Task: estimate the r²SCAN+rVV10//rev-vdW-DF2 result for solid Cu(C7H10F6NO2)2 (C7H10F6NO2 has SMILES COCCNCC([O-])(C(F)(F)F)C(F)(F)F) (molecular crystal, space group P-1, Z = 3 in the primitive cell) (remark: the same calculation in rev-vdW-DF2 missed its lab check on differences between like compounds; melting and decomposition are ignored).
Answer: log10 of the 25 °C saturation vapor pressure in Pa -11.3, log10 of the 150 °C saturation vapor pressure in Pa -2.3, log10 of the 200 °C saturation vapor pressure in Pa -0.1, log10 of the 250 °C saturation vapor pressure in Pa 1.7 and solid–vapour equilibrium temperature at 1 Torr 537 K

Task: estimate the r²SCAN+rVV10 on rev-vdW-DF2 geometries result for an ordered monolayer of the carboxylic acid C12H24O2 (R-COOH → RCOO* + ½ H2, R = undecyl) on clean Mo(110) (4.09 molecules/nm², 2 per cell) (remark: not checked against measurements; a carboxylate has bent over, and binds through its carbon too).
Answer: monolayer formation energy per molecule from the uncoated substrate and the vapor (negative values favorable) -3.30 eV

Task: estimate the RPBE//rev-vdW-DF2 result for the reaction Al(N(CH3)2)2Cl* → Al(N(CH3)2)Cl* + N(CH3)2* on Al/Sc-terminated Al3Sc(111).
Answer: Ea from the adsorbed reactant 0.74 eV and energy of the activated complex relative to the reactant in the gas phase 0.16 eV

Q: What does HSE06 give for chromium incorporated on the gallium sublattice in InGaZnO4 (indium gallium zinc oxide) (space group P2/m, #10) (Ga and Zn ordered in rows, charge +2, spin 1/2, about Cs symmetry, nucleus: In with 6 O at 2.14 to 2.40 Å, 3.61 Å from the atom with the most spin) (remark: the isotropic part lacks core polarization)?
A: The smallest-magnitude principal value of the ¹¹⁵In hyperfine tensor is 14.6 MHz, the intermediate-magnitude principal value of the ¹¹⁵In hyperfine tensor is 14.6 MHz and the ¹¹⁵In hyperfine A-tensor eigenvalue with the largest absolute value is 15.4 MHz.

Q: What does r2SCAN give for ruthenium incorporated on the hafnium sublattice in monoclinic HfO2 (overall spin moment 2 μB when the defect charge is 0, 1 μB when it is -1) (remark: the host also self-traps holes; such energies were too low in their lab check)?
A: The photon energy of vertical emission on hole capture at charge -1, if radiative is 1.46 eV and the vertical photoionization energy for hole emission from charge state 0 is 3.00 eV.

Task: estimate the r²SCAN+rVV10 result for adsorbed B2H6 on a hydroxylated rutile SnO2(110) slab with 4.7 terminal OH and 4.7 bridging OH per square nanometre (not dissociated, surface concentration 0.78E14 cm-2) (remark: not checked against measurements; depends on the slab's thickness).
Answer: adsorbate binding energy Eb (more negative = stronger binding) -0.30 eV

Q: What does RPBE//rev-vdW-DF2 give for Si3H8 adsorbed on Ni/Si-terminated NiSi(111) precovered with 1.9 (Cp) per nm² (1.54 nm² cell) (remark: the same calculation in rev-vdW-DF2 missed its lab check on clean surfaces)?
A: The adsorption energy ΔE_ads (exothermic negative) is 0.37 eV.

Q: What does LAK + Landauer transport give for the Σ5 (001) twist grain boundary in bcc W (remark: the same calculation in r2SCAN missed its lab check)?
A: The area-specific resistance is 2.30 fΩ m², the mean electron reflectance is 64.2 % and the Landauer conductance per unit area is 0.2796 ×10¹⁵ S/m².

Task: estimate the HISS + one-dimensional multiphonon theory with HSE06 coupling result for sulfur incorporated on the oxygen sublattice in α-Al2O3 (space group R-3c, #167) (overall spin moment 0 μB when the defect charge is +2, 1 μB when it is +1) (remark: one charge is never the lowest (negative U); a lower electronic state was found; one vibration describes it poorly; such values missed their lab check badly, and real capture can be far faster).
Answer: direct nonradiative multiphonon hole capture cross section at T = 300 K, initial charge state +1 6.3e-18 cm²

Task: estimate the DD-RSH-CAM result for Sn on Zr's site in ZrO2 (space group Pca21).
Answer: (0/2-) level relative to the valence band maximum 4.99 eV and (0/2-) level's depth below the conduction band minimum 1.48 eV

Task: estimate the scalar-relativistic MP2 result for an isolated system of one neutral ruthenium atom and one neutral xenon atom (most stable electronic state found, E = 0 for the dissociated atoms) (remark: not checked against measurements).
Answer: potential energy of interaction with the atoms 1.5 Å apart 32.58 eV, potential energy of interaction with the atoms 1.6 Å apart 21.33 eV, potential energy of interaction with the atoms 1.8 Å apart 8.835 eV, potential energy of interaction with the atoms 2 Å apart 3.290 eV, potential energy of interaction with the atoms 2.2 Å apart 1.140 eV and potential energy of interaction with the atoms 2.4 Å apart 0.407 eV

Q: What does r2SCAN give for molybdenum incorporated on the gallium sublattice in GaN (gallium nitride) (overall spin moment 0 μB when the defect charge is +3, 1 μB when it is +2) (remark: such values missed their lab check)?
A: The emission FWHM at 0 K for electron capture in charge state +3 is 0.44 eV.

Q: What does HSE06 on r²SCAN geometries give for a Zn atom (bonded to 4 O; 3.70 Å from the defect) at interstitial H (charge -1; as a hydroxyl; nearest metals Zn at 2.4 Å, Zn at 2.5 Å, Zn at 2.6 Å, Ga at 2.6 Å and Zn at 3.0 Å) in a-In–Ga–Zn–O with cation ratio In:Ga:Zn = 1:3:6 (remark: such values missed their lab check; a learned potential made the glass; metals trap two of the electrons, and in HSE06 such forms are almost never as stable as charge +1; includes a lasting rearrangement of the glass)?
A: The ⁶⁷Zn NMR quadrupolar coupling parameter C_Q is -14.5 MHz.

Q: What does r²SCAN with HSE06 band edges give for erbium incorporated on the gallium sublattice in beta-Ga2O3 (space group C2/m, #12) (4i Wyckoff site, 6 O neighbours, mean distance 2.00 Å)?
A: The only thermodynamically stable charge state is 0.00 e.

Q: What does ωB97M-V//ωB97X-D3(BJ) give for the gas-phase dissociative ionization e⁻ + ZrOBr2 → ZrBr2⁺ + O + 2 e⁻ (remark: not checked against measurements)?
A: The 0 K thermochemical threshold energy is 14.71 eV.

Q: What does rev-vdW-DF2//r²SCAN+rVV10 give for the reaction O-H* + Ru(tmm)(CO)3 → O-Ru(CO)3(tmm·H)* (Ru(tmm)(CO)3 = tricarbonyl(trimethylenemethane)ruthenium) at a full inhibitor layer of aniline (bound by aniline + OH* → C6H6N* + H2O; 3.8 per nm²), less one molecule per cell, on disordered RuO2 layer on Ru(0001), with 3.8 OH per nm² (a model of ruthenium's native oxide) (supercell area of 1.57 nm²) (remark: not checked against measurements; its electronic state is in doubt; one patch of a glass that a learned potential made; other bonds change too)?
A: The reaction energy with the products still adsorbed, referenced to the separated reactants is -0.11 eV.

Q: What does HSE06 give for a Si vacancy with added 3 H near the interface of SiO2 on Si(001) (model 3) (3.4 Å into the Si from interface 1) (remark: one site in one model; a nearby site is lower; a lower state of another sort isn't counted; includes a wider rearrangement of the stack; not checked against measurements)?
A: The binding energy (positive if bound) relative to 3 separate atoms of interstitial H 8.3 Å into the Si (Fermi level at the VBM of Si) is 4.59 eV and the binding energy (positive if bound) relative to 3 separate atoms of interstitial H 8.3 Å into the Si (Fermi level at mid-gap of Si) is 6.23 eV.

Q: What does r2SCAN give for F on O's site in amorphous In-Ga-Zn oxide (In:Ga:Zn = 1:3:2) (charge +1, as a fluoride ion, with F bonded to Ga at 1.98 Å, In at 2.24 Å, In at 2.29 Å) (remark: a learned potential made the glass)?
A: The highest harmonic frequency from a partial Hessian of the defect atoms only is 422 cm⁻¹ and the Bader charge q_Bader of that F is -0.79 e.

Task: estimate the HSE06 result for an O vacancy (charge +1; the missing O was bonded to 2 In and 1 Ga; nearest metals Ga at 2.0 Å, In at 2.1 Å, In at 2.2 Å, Ga at 3.7 Å and In at 3.7 Å) in amorphous InGaO_x (In/Ga = 1/1) (remark: not checked against measurements; a learned potential made the glass).
Answer: E(q) − [E(q+1) + E(q−1)]/2 (positive means charge state q is never stable) 1.12 eV

Task: estimate the PBEsol on rescaled r²SCAN geometries result for an unsupported nanowire of diameter 0.8 nm with its axis along [110], made of Ir-Al compound IrAl (space group Pm-3m, #221) (16-atom Al8Ir8 repeat unit, axial transport at 300 K) (remark: not checked against measurements).
Answer: Sharvin conductance at a Fermi-level offset of -0.2 eV 4.10 G₀, Sharvin conductance at a Fermi-level offset of -0.1 eV 4.01 G₀, Sharvin conductance at a Fermi-level offset of +0.1 eV 5.04 G₀ and Sharvin conductance at a Fermi-level offset of +0.2 eV 5.85 G₀

Task: estimate the r²SCAN-D4/SMD//B3LYP-D4 with no outer waters result for the aqueous equilibrium [TaO(OH)3(H2O)2] + C10H16N2O8 ⇌ [Ta(C10H12N2O8)(OH)(H2O)] + 4 H2O (ligand, in any protonation state: ethylenediaminetetraacetate) (remark: not checked against measurements, and ωB97M-V/SMD's mean absolute error on binding constants is 8.1 log units).
Answer: log_10 K (25 °C) 17.6

Q: What does PBEsol + Landauer transport give for Mn at the (10-11)[1-210] symmetric tilt grain boundary in hcp Ru (substituting for Ru, 1.52 solute atoms per nm²) (remark: the same calculation in r2SCAN missed its lab check on pure metals' clean boundaries; the functionals differ widely on the added resistance; what a magnetic solute adds depends strongly on the functional; the functionals differ on the solute's moment; may not be converged)?
A: The spin-up RA product is 0.582 fΩ m² and the spin-down areal resistance is 0.647 fΩ m².

Q: What does transition-state theory on ωB97M-V//r²SCAN+rVV10 give for the reaction Ge2H6(g) + H* → GeH3* + GeH4(g) (exchange with a surface group; the molecule's Ge atom gives one of its own H atoms to the leaving group, and takes the surface's) at a surface Si atom on H-covered Si(001)-2×1 (surface supercell of 2.36 nm²) (remark: not checked against measurements; a lower path may exist)?
A: The log10(rate/s⁻¹) per free site from the gas at 1 Torr, 400 °C is -8.5, the log10(rate/s⁻¹) per free site from the gas at 1 Torr, 600 °C is -5.8, the log10(rate/s⁻¹) per free site from the gas at 1 Torr, 800 °C is -4.2, the log10(rate/s⁻¹) per free site from the gas at 1 Torr, 1000 °C is -3.0, the log10 k_ads→TS (k in s⁻¹) at 400 °C is -0.8 and the log10 k_ads→TS (k in s⁻¹) at 600 °C is 2.4.

Q: What does rev-vdW-DF2 give for an ordered monolayer of the phosphonic acid C6H6F9O3P (R-PO(OH)2 → RPO3H* + H*, R = 1H,1H,2H,2H-perfluorohexyl, H* on a surface anion) on bare Cu2O(111) surface (1.61 molecules/nm², 1 per cell) (remark: this kind of calculation missed its lab check; such tilts were far too large; a non-stoichiometric surface may be more stable; protons moved, so the layer isn't quite the equation's product; includes a rearrangement of the surface)?
A: The chain tilt θt away from the perpendicular to the surface is 91 deg.

Task: estimate the RPBE//rev-vdW-DF2 result for Ru(chd)(CO)3 adsorbed on Al-terminated RuAl(100) (chd: 1,3-cyclohexadiene) (remark: the same calculation in rev-vdW-DF2 missed its lab check; an adsorbed state has a lower form, perhaps behind a barrier).
Answer: adsorption energy ΔE_ads (exothermic negative) 0.28 eV and formation energy referenced to solid Ru and gas-phase CH4, H2O and H2 13.27 eV

Task: estimate the HISS result for interstitial O in amorphous In-Ga-Zn-O with an In:Ga:Zn atomic ratio of 3:1:1 (at a site where it rests at charge 0 as a peroxide ion, with O bonded to Zn at 1.96 Å, In at 2.22 Å, In at 2.26 Å, and O bonded to Ga at 2.03 Å, Zn at 2.05 Å, In at 2.59 Å, Fermi level at the conduction band minimum, against ½O2) (remark: a learned potential made the glass; not checked against measurements, and a related check on crystals missed; one site in one model).
Answer: energy required to form the defect in charge state 0 0.80 eV and energy required to form the defect in charge state -2 -1.84 eV

Task: estimate the r²SCAN+rVV10//rev-vdW-DF2 result for the reaction CHCHO* → HCO* + CH* on Rh(111) (remark: not checked against measurements; the slab's lower magnetic state isn't used).
Answer: reaction energy with each species adsorbed separately -0.43 eV

Task: estimate the HSE06 on r²SCAN geometries result for Si3Ge (P-4m2) with P on 2.08% of the Si sites (7.5×10²⁰ cm⁻³) (ordered alloy, periodic array of neutral dopants, site beside 4 Si, at the undoped r2SCAN lattice, site symmetry -42m, no spin-orbit coupling) (remark: not checked against measurements; another form is close in energy, and other methods may prefer it; the sampled k-points may miss some valleys).
Answer: Fermi level relative to the conduction band minimum 0.367 eV

Q: What does ωB97M-V//ωB97X-D3(BJ) give for gaseous Nb(NEt2)2 (name: bis(diethylamido)niobium) (remark: not checked against measurements)?
A: The vertical ionization potential is 5.90 eV, the adiabatic ionisation energy to the rearranged cation is 5.47 eV, the EA_vert is 0.23 eV, the EA_ad is 0.32 eV and the vertical electron detachment energy of the anion is 0.30 eV.

Q: What does r²SCAN+rVV10 give for tellurium-doped Hf0.5Zr0.5O2 in the polar Pca2_1 phase, Te on 12.5% of cation sites (zero stress, single Hf14Zr14Te4O64 SQS, homogeneous polarization switching via the tetragonal phase) (remark: not checked against measurements; the tetragonal structure is distorted)?
A: The polarization switching barrier is 78.1 meV per formula unit, the energy of the polarization-reversed state with respect to the starting state, for a fixed dopant arrangement is 1.1 meV per formula unit and the ferroelectric polarization Ps along c, half of the total reversal 2P_s is 43.9 μC/cm².

Task: estimate the r²SCAN+rVV10 result for magnesium- and tantalum-codoped wurtzite AlN, with 33.3% and 16.7% of cation sites occupied, respectively (zero stress, one Al24Mg16Ta8N48 special quasirandom structure (SQS), single-domain).
Answer: C33 (clamped-ion) 379 GPa

Q: What does r²SCAN-D4//PBE0-D3(BJ) give for the gas-phase reaction IrF5 → IrF4 + F (remark: not checked against measurements)?
A: The ΔrH(298 K) is 199.6 kJ/mol.